First-principles data

When the V_Si–N complex in titanium monosilicide (Pnma, #62) (N coordinated by 5 Ti) is calculated with r2SCAN meta-GGA, the energy quantum of the softest of the three localised nitrogen vibrations with the host held fixed is 43 meV, the intermediate ħω of the three localized N modes in a rigid host lattice is 46 meV and the ħω_max of the three N modes (fixed host) is 73 meV.
When gaseous MoCl4(OMe) (name: tetrachloro(methoxo)molybdenum) is calculated with ωB97X-D3(BJ), the Hirshfeld charge of the molybdenum atom is 0.73 e, the algebraically smallest Hirshfeld charge of an individual chlorine atom is -0.22 e, the maximum Hirshfeld partial charge among the Cl atoms is -0.15 e, the charge on the MeO ligand from Hirshfeld population analysis is 0.02 e, the Hirshfeld atomic spin population of molybdenum is 0.79 and the lowest integrated spin density on a single Cl atom (Hirshfeld partitioning) is 0.05.
When the reaction [CH3O3S]* + HfCp(NMe2)3 → NMe2* + [CH3O3S]Hf(C5H5)(NMe2)2 (HfCp(NMe2)3 = (cyclopentadienyl)tris(dimethylamido)hafnium) at a full inhibitor layer of methanesulfonic acid (bound by MeSO3H + OH* → CH3SO3* + H2O; 3.4 per nm²) on amorphous SiO2 with 4.1 OH per nm² (1.45 nm² cell, gas at 10 Pa) is calculated with transition-state theory on ωB97M-V//r2SCAN+rVV10 (remark: not checked against measurements; an unconfirmed saddle; one patch of a glass that a learned potential made; the slab has a lower form; with estimated vibrations), the k_B T² d ln k/dT for the reaction from the adsorbed state at 250 °C is 1.25 eV, the log10 of the rate constant from the adsorbed state in s⁻¹ at 250 °C is -1.8, the lg(k_rev/s⁻¹), T = 250 °C is -5.8 and the log10 of the reactive sticking probability at 250 °C is -13.8.
We ran rev-vdW-DF2 with HSE06 band edges on interstitial Ta in wurtzite AlN (P63mc) (with the pure elements as reservoirs) (remark: a lower state may be missing; an unsure finite-size correction; not checked against measurements) and found that its E_form (E_F at midgap) is 10.11 eV and its stable charge state q at midgap E_F is 3 e.
We ran transition-state theory on ωB97M-V//r2SCAN+rVV10 on the reaction O-H* + HfCl4 → O-HfCl3* + HCl at a full inhibitor layer of trimethoxy(phenyl)silane (bound by SiPh(OMe)3 + H* → SiC8H11O2* + CH4O; 2.5 per nm²), less one molecule per cell, on amorphous HfO2 surface with an OH density of 6.7 nm⁻² (surface cell area 1.19 nm², p = 10 Pa) (remark: not checked against measurements; one patch of a glass that a learned potential made; the reference layer relaxed to a lower form; with estimated vibrations) and found that its k_B T² d ln k/dT for the reaction from the adsorbed state at 250 °C is 1.87 eV, its log10 of the rate constant from the adsorbed state in s⁻¹ at 250 °C is -4.9, its lg(k_rev/s⁻¹), T = 250 °C is 1.4, its Arrhenius activation energy for product desorption into the gas phase at 250 °C is 0.31 eV, its log10 of the desorption rate constant of the gaseous product in s⁻¹ at 250 °C is 11.2 and its log10 of the reactive sticking probability at 250 °C is 0.0.
When the elementary step MoF6* + SiI3* → MoF5* + SiFI3* on Si-terminated Mo3Si(110) is calculated with harmonic transition-state theory on RPBE//rev-vdW-DF2 (remark: further bonds break past the saddle), the log₁₀(k_1/s⁻¹), forward step, per site with θ = 1 for each adsorbed reactant, T = 200 °C is -8.8, the log₁₀(k_1/s⁻¹), forward step, per site with θ = 1 for each adsorbed reactant, T = 300 °C is -5.2, the log₁₀(k_1/s⁻¹), forward step, per site with θ = 1 for each adsorbed reactant, T = 400 °C is -2.7 and the log10 k_b (s⁻¹ per site, unit coverages) at 300 °C is -7.4.
We ran B2GP-PLYP-D3(BJ)//ωB97X-D3(BJ) on the gas-phase electron-impact dissociative ionization e + ReBr5 → ReBr4⁺ + Br + 2e (remark: not checked against measurements) and found that its E_th (thermochemical, 0 K) is 9.88 eV.
When wurtzite Al0.75Sc0.25N with Hf on 6.25% of the cation sites and compensating vacancies on 2.08% of the cation sites ((0001) film at -3% biaxial strain, one quasi-random Al32Sc12Hf3N48 cell) is calculated with r2SCAN+rVV10 (remark: not checked against measurements), the √(C_33^D/ρ) is 8.59 km s⁻¹.
When Pd5ZnP (P4/mmm) is calculated with HSE06 hybrid DFT (remark: not checked against measurements), the specific Sharvin conductance, (001) plane is 0.512 ×10¹⁵ S/m², the specific Sharvin conductance, (100) plane is 0.402 ×10¹⁵ S/m², the specific Sharvin conductance, (110) plane is 0.442 ×10¹⁵ S/m², the specific Sharvin conductance, (101) plane is 0.465 ×10¹⁵ S/m², the specific Sharvin conductance, (111) plane is 0.470 ×10¹⁵ S/m² and the mean ballistic G/A, averaged over all planes is 0.471 ×10¹⁵ S/m².
When the gas-phase reaction AlCl3⁻ → AlCl2⁻ + Cl is calculated with ωB97M-V//ωB97X-D3(BJ) (remark: not checked against measurements), the dissociation energy at 0 K is 3.82 eV.
When gaseous ZrCl3⁻ (singlet, anion of: zirconium trichloride) is calculated with ωB97X-D3(BJ) (remark: a ground state's spin is unsure), the ZPE is 0.070 eV.
When a Ga atom (neighbours O at 1.84, 1.85, 1.87 and 1.87 Å; nearest metal Zn at 2.80 Å; 5.1 Å from the defect) at an O vacancy (charge +1; the missing O was bonded to 3 Ga; nearest metals Ga at 2.0 Å, Ga at 2.4 Å, Ga at 2.5 Å, Ga at 3.1 Å and Zn at 3.5 Å) in amorphous Ga-Zn oxide (Ga:Zn = 5:1) is calculated with HSE06 on r2SCAN geometries (remark: a learned potential made the glass; this form is never the stable one in HSE06), the s-channel spin population in the atom's projector augmented-wave sphere is 0.005 electrons, the p contribution to the atom's net spin in its projector augmented-wave (PAW) sphere is 0.004 electrons and the d contribution to the atomic spin moment inside the PAW sphere is 0.001 electrons.